First-principles data

We ran r2SCAN meta-GGA on LaNi₂Ga₂ (I4/mmm) (constrained to the LaAg₂Ga₂ lattice) and found that its frequency of the lowest Γ-point optical mode (negative values denote imaginary frequencies) is -38.35 cm^-1. We ran DFT (PBEsol) on AgPd₃Al₃ (Imm2) and found that its DOS within ~0.4 eV of E_F is 0.363 states/eV per atom, its modulus of rigidity (Hill average) is 35.89 GPa, its Young's modulus (Voigt–Reuss–Hill average) is 99.10 GPa, its maximum zone-centre vibrational frequency of the computational cell is 327.6 cm^-1, its formation energy referenced to the Immm phases of Ag₄Al₃ and Pd₄Al₃ is -43.77 meV/atom and its Poisson's ratio (Hill) is 0.381. We ran M06-SX on NaSr₂LaSe₄ (P2/m) (-1% equibiaxial strain in (001)) and found that its calculated bandgap is 2.44 eV. We ran r2SCAN meta-GGA on MgZn₂SeTe₂ (Imm2) and found that its unit-cell parameter a is 4.302 Å, its unit-cell parameter b is 12.83 Å, its c-axis length is 6.088 Å, its D_calc is 4.837 g/cm³, its average nearest-neighbor distance ⟨d_NN⟩ is 2.547 Å and its average distance from Mg to its 4 nearest neighbors is 2.691 Å.